Simulation summary

PBEsol + spin-orbit coupling run on Hf2AlN MAX phase (space group P63/mmc) finished: median phonon energy weighted by contribution to the resistivity at 77 K = 17 meV
r²SCAN run on Mg2CdO3 (space group Cc) finished: calculated direct gap Eg^dir = 2.27 eV